Simulation summary

## amorphous Al2O3 film on amorphous InGa3Zn2O8, added Sn atom (bonded to 3 O at 2.07 to 2.28 Å; 0.8 Å into the amorphous InGa3Zn2O8 from the interface) at Sn on Ga's site with added H (charge 0; 1.1 Å into the amorphous InGa3Zn2O8 from the interface) in a stack
hybrid DFT (HSE06) results
remark: one small model of the interface
IAO partial charge on Sn in the ground state: 1.01 e